DFT results

Compound & Symmetry & System & Method & Formation energy E$_{f}$ [eV] \\
\hline
SrRhZnIn & R3m & neutral In-on-Zn antisite, 32-atom cell, from the pure elements & r2SCAN & -0.11 \\